Computed values

r²SCAN run on MgRuNiGa [F-43m], (110) surface, 6.3 Å film finished: work function = 4.38 eV
r²SCAN run on CoNi2Te2 [Ibam], (010) surface, 10.4 Å film finished: work function = 4.39 eV
r²SCAN run on Hf2MnIn [P4/mmm], (110) surface, 6.6 Å film finished: work function = 4.46 eV
r²SCAN run on OsBeSi [I4mm], (110) face, 10.5 Å thick film finished: work function = 4.59 eV
r²SCAN+D3(BJ)-ATM run on Cu8Si [I4/mmm], (100) surface, 15.0 Å film finished: work function = 4.30 eV
mBEEF run on PdZrWSe6, sheet (remark: doubtful) finished: work function = 5.82 eV
r²SCAN+SOC run on RhIr4 [R-3m], (10-11) face, 9.3 Å thick film finished: work function = 5.25 eV
HSE06 run on Zr5TiZn4 [P4/mmm], (110) surface, 9.2 Å film finished: work function = 4.12 eV
HSEsol run on Ga2Co2Y [I4/mmm], (100) face, 4.0 Å thick film (remark: doubtful) finished: work function = 3.95 eV
r²SCAN run on Pt3PdGe2 [Pmc2_1], (110) face, 9.9 Å thick film finished: work function = 4.86 eV
r²SCAN run on GaAuSr4 [P4/mmm], (110) face, 8.2 Å thick film finished: work function = 2.76 eV
LAK run on Ga2Os [Fddd], (001) face, 8.7 Å thick film finished: work function = 4.44 eV